Calculated properties

Q: What does DFT (r2SCAN) give for Mg replacing Ga next to Si replacing Ga (Mg_Ga–Si_Ga) in ZB gallium arsenide (most favourable atomic arrangement for each defect charge)?
A: The minimum principal component of the elastic dipole tensor for q = 0 (positive = expansive) is 1.4 eV, the intermediate eigenvalue of the elastic dipole tensor in charge state 0 (positive for lattice expansion) is 1.7 eV and the largest principal value of the elastic dipole tensor in charge state 0 (positive for lattice expansion) is 2.1 eV.

Task: estimate the DFT (r2SCAN) result for O at the Σ5(001) twist GB in fcc Ir (substitutional solute on the Ir site, 1.35 atoms nm⁻²).
Answer: shortest O–Ir interatomic distance 1.98 Å, oxygen solute charge by Bader partitioning -0.87 e and extra boundary-normal displacement of the grains compared with the clean boundary (positive = expansion) -0.03 Å

Task: estimate the r2SCAN+rVV10 result for the band of the rock of CH3 bonded to C (mixed with the twist of CH2 bonded to C and Zn; wag of CH2 bonded to C and Zn; the lower in wavenumber of 2 such; 2 modes per cell) at the reacting site after the step O-SiMe3* + ZnEt2 → O-ZnEt* + SiMe3Et (earlier: SiMe3(NMe2) binds at O-H and loses NMe2 as HNMe2) on hydroxylated α-Al2O3(0001) surface with 15.3 bridging OH groups per nm² (supercell cross-section 1.4 nm²) (remark: the product may have lower forms).
Answer: weight of the assigned motion in the band 48 %

Task: estimate the ωB97M-V/SMD//B3LYP-D4 result for aqueous Si-N scission of Si(NH2)2(OH)-N(SiH3)2 (SiN cluster model) by 2 HF (associative route in 1 M pre-associated etchant with 3 extra explicit solvent waters) (remark: this method missed its lab check; the change with temperature is unreliable; probably overstates the barrier, as another protonated group would leave first; ωB97M-V's Si-N barriers are far below those from measured etch rates).
Answer: maximum Gibbs energy rise from the reactants or any minimum to a later transition state at 80 °C 81.1 kJ mol⁻¹ and lg(k/s⁻¹) per bond from Eyring theory at 80 °C and c(preassociated etchant) = 1 mol/L 0.9

Q: What does HSE06 on r2SCAN geometries give for an O atom (bonded to 1 In and 2 Ga at 1.87 to 2.19 Å) in a-In–Ga–Zn–O with cation ratio In:Ga:Zn = 1:2:1 (non-defective cell, melt-quench realization 5) (remark: such values missed their lab check; a learned potential made the glass)?
A: The ¹⁷O C_Q is 5.95 MHz.

Task: estimate the DFT (r2SCAN) result for RuSi (ruthenium monosilicide) (Pm-3m, No. 221) (pulled along [100] under a steady isostatic pressure of 8 GPa, otherwise free to deform, stress and strain zeroed after pressurization) (remark: past the first instability in r2SCAN).
Answer: minimum phonon frequency over q-points commensurate with a small supercell at a tensile strain of 10% (excluding acoustic modes at Γ, imaginary given as negative) -2.27 THz

Task: estimate the r2SCAN+rVV10//rev-vdW-DF2 result for Al(C2H5)3 adsorbed on Al-terminated Al3Ti(110) precovered with 12.9 F per nm² (1.4 nm² cell) (remark: the same calculation in rev-vdW-DF2 missed its lab check on clean surfaces; the surface itself rearranges; the search may have missed a lower arrangement of the layer; may include a further rebuilding of the surface).
Answer: E_ads (negative if bound) -1.30 eV

Task: estimate the optB88-vdW//rev-vdW-DF2 result for C2H5 on Cl/Rh(111) at an Cl precoverage of 6.0 atoms/nm² (cell cross-section 1.01 nm^2) (remark: the same calculation in rev-vdW-DF2 missed its lab check on clean surfaces).
Answer: reaction energy of formation from gaseous CH4 and gaseous H2 1.05 eV and adsorption energy difference from the bare surface (positive if weaker) 0.14 eV

Task: estimate the HSE06 ΔSCF result for a Si atom (bonded to 1 O at 1.65 Å, 1 Cl at 2.07 Å, 1 Si at 2.31 Å and 1 Ge at 2.32 Å; bonded to the added Cl; 0.8 Å into the Si0.5Ge0.5 from the Si0.5Ge0.5/SiO2 interface at the channel's upper face) at a Si dangling bond (backed by one Ge, one O and one Si) with added Cl (charge 0; 0.2 Å into the Si0.5Ge0.5 from the Si0.5Ge0.5/SiO2 interface at the channel's upper face) in a stack of HfO2/SiO2/Si0.5Ge0.5(001) (channel strained to Si) (remark: atoms' shifts narrowly missed their lab check; one small model of the interface; the alloy is an ordered stand-in; the frozen core made Si's shifts 12% too large in test molecules).
Answer: Si 2p core-level shift (CLS) from the mean binding energy inside the Si0.5Ge0.5 in the absence of the defect 1.66 eV

Q: What does LAK on r2SCAN geometries give for an In atom (bonded to 6 O; 3.25 Å from the defect) at an O vacancy holding two H (charge 0; as two H on metals; the missing O was bonded to 3 In; nearest metals In at 1.9 Å, In at 2.3 Å, In at 2.4 Å, Zn at 3.2 Å and Zn at 3.3 Å) in amorphous In-Zn oxide (In:Zn = 1:1) (remark: such values missed their lab check, which had only other elements; a learned potential made the glass; includes a lasting rearrangement of the glass)?
A: The ¹¹⁵In C_Q is 169 MHz.

Task: estimate the HSE06 on r2SCAN geometries result for an O atom (bonded to 3 Ga; 3.16 Å from the defect) at an O vacancy holding one H (charge -1; as H on metal; the missing O was bonded to 3 Ga; nearest metals Ga at 1.8 Å, Ga at 1.8 Å, Ga at 2.6 Å, Ga at 3.4 Å and Ga at 3.5 Å) in non-crystalline In-Ga oxide of metal composition In:Ga = 1:5 (remark: such values missed their lab check; a learned potential made the glass; metals trap two of the electrons, and in HSE06 such forms are almost never as stable as charge +1; includes a lasting rearrangement of the glass).
Answer: ¹⁷O C_Q 5.40 MHz

Q: What does B3LYP-D4/C-PCM with no outer waters give for [VF2(OH)2(H2O)2]⁻(aq) (distorted octahedral shape, total spin S = 1)?
A: The shortest bonded V–F distance is 1.940 Å, the d_max(V–F) is 1.953 Å, the minimum V–OH bond distance is 1.906 Å, the maximum V–O bond length to a hydroxide ligand is 1.922 Å, the min. V–water bond length is 2.197 Å and the greatest vanadium–oxygen bond length to an aqua ligand is 2.285 Å.

Task: estimate the HISS result for Cl_i in a-InGaZnO4 (quench rate 3 K/ps) (site where it relaxes to chloride at q = -1, with a Cl–Ga bond of 2.41 Å and a Cl–Zn bond of 2.42 Å, Fermi level at the CBM, referenced to ½Cl2) (remark: a learned potential made the glass; not checked against measurements; one site in one model; includes a lasting rearrangement of the glass).
Answer: defect formation energy E^f[X^q] for q = -1 -1.38 eV

Task: estimate the G0W0@ωB97X-D3(BJ)//ωB97X-D3(BJ) result for gaseous MnS2 (name: manganese disulfide) (remark: not checked against measurements; spin-contaminated).
Answer: binding energy of occupied level 1 counted down from the HOMO, degenerate levels counted once 9.5 eV, binding energy of occupied level 2 counted down from the HOMO, degenerate levels counted once 10.2 eV, binding energy of occupied level 3 counted down from the HOMO, degenerate levels counted once 10.7 eV, binding energy of occupied level 4 counted down from the HOMO, degenerate levels counted once 10.9 eV, binding energy of occupied level 5 counted down from the HOMO, degenerate levels counted once 11.4 eV and binding energy of occupied level 6 counted down from the HOMO, degenerate levels counted once 12.0 eV

Task: estimate the LAK + Landauer transport result for the F-decorated (11-23)[1-100] symmetric tilt grain boundary in hcp Ru (substitutional solute on the Ru site, 1.21 atoms nm⁻²) (remark: the same calculation in r2SCAN missed its lab check on pure metals' clean boundaries; may not be converged).
Answer: excess specific resistance relative to the clean boundary 0.052 fΩ m², area-specific resistance 0.709 fΩ m², mean reflection coefficient for electrons 55.4 % and area-normalized Landauer conductance 0.7806 ×10¹⁵ S/m²

Task: estimate the r2SCAN ΔSCF on r2SCAN+rVV10 geometries result for an F atom (in F4W; bonded to W; one of 3 alike) of the adsorbed product of the step WF5* → WF4* + F* (earlier: WF6 dissociates at its bond to F) on bare wurtzite ZnO(10-10) (coverage 0.75 per nm²) (remark: not checked against measurements; the product may have lower forms).
Answer: initial-state component of the F 1s binding energy shift with respect to F bound to W in gaseous WF6 -1.41 eV

Q: What does r2SCAN+rVV10 give for one Ne atom on free-standing graphene with a divacancy whose 4 rim atoms each carry one H (at the penetration transition state)?
A: The mean in-plane displacement of the closest H atoms away from the guest (opening widening) is 0.23 Å, the maximum atomic displacement in the sheet is 0.60 Å, the deformation energy E_def of the sheet is 1.51 eV and the M_tot (spin) is 0.00 μ_B.

Q: What does r2SCAN with HSE06 band edges give for Ru replacing Zr (Ru_Zr) in orthorhombic PZO (remark: less sure for a partly filled d or f shell; the carriers may be the host's own; a charge may not be stable; the host's gap is unsure)?
A: The E(4+/3+) - E_VBM is 0.38 eV and the E_CBM - E(4+/3+) is 3.48 eV.

Task: estimate the RPBE on r2SCAN geometries result for vacancy-mediated Pd diffusion in RhSi (rhodium silicide) (Pnma, No. 62) (substitutional on the Si site, paired with a Si vacancy, b < a < c setting) (remark: the same calculation in r2SCAN missed its lab check).
Answer: activation energy of diffusion at a fixed vacancy concentration 0.19 eV

Q: What does hybrid DFT (HSE06) give for Cr replacing Sn (Cr_Sn) in cassiterite (tin dioxide) (charge +2, spin 1, about C2v symmetry, nucleus: Sn with 6 O at 2.05 to 2.16 Å, 3.73 Å from the atom with the most spin, mean of 4 alike) (remark: the isotropic part lacks core polarization)?
A: The tin-119 hyperfine tensor eigenvalue with the smallest absolute value is -21.6 MHz, the A(¹¹⁹Sn) principal value (middle in magnitude) is -21.8 MHz and the tin-119 hyperfine tensor eigenvalue with the largest absolute value is -25.8 MHz.

Q: What does HISS give for defect complex of an oxygen vacancy and an added fluorine atom near the a-HfO2/a-Al2O3 heterointerface (5.0 angstroms inside the Al2O3 (amorphous) from interface 1) (remark: one site in one model; shallow levels aren't counted)?
A: The q for E_VBM ≤ E_F ≤ E_CBM in a-HfO2 is 1 e.

Q: What does PBEsol ΔSCF on r2SCAN+rVV10 geometries give for an F atom (in C5HF6O2; bonded to C; F-C 1.32 Å; one of 2 alike) of reacted hexafluoroacetylacetone (enol) (split into C5HF6O2 (on Hf and O) and H (on O)) on bare, unpassivated (001) surface of the monoclinic polymorph of HfO2 (coverage 0.95 × 10¹⁴ cm⁻²) (remark: its lab check passed, but had no case like this; the surface is metastable, as it has a lower form; other products may be lower)?
A: The F 1s core-level binding energy (CLBE, from the surface's pre-adsorption vacuum level, aligned to one measured peak) is 693.39 eV.

Q: What does r2SCAN+rVV10 with HSE06 band edges give for Er replacing Al (Er_Al) in B3 aluminum antimonide (Δμ_i = 0 for all elements, relative to the elemental phases) (remark: the guest's 4f shell is frozen; not checked against measurements)?
A: The ΔH_f (E_F = E_VBM + E_g/2) is -0.16 eV and the ground-state defect charge for E_F − E_V = E_g/2 is 0.00 e.

Task: estimate the DFT (r2SCAN) result for Sb on Si's site next to Sb on Si's site in diamond cubic Si (Fd-3m) (net spin 0 μB at charge +2 and 1 μB at charge +1) (remark: the pair isn't bound at some charges; depends on the cell's size).
Answer: offset ΔQ of the potential energy curve minima for charge states +2 and +1 0.34 amu^½ Å and largest atomic displacement between the +2 and +1 charge states 0.02 Å